DFT results

Q: What does optB88-vdW give for a (010)-cut slab of KCNS (thickness of about 13 Å, with substitution of the outermost S by Se)?
A: The electron affinity is 2.05 eV.

Task: estimate the PBEsol result for a (10-10) film of La2PdAl6 (about 10 Å thick (on the ordered crystal's own axes)).
Answer: workfunction 3.15 eV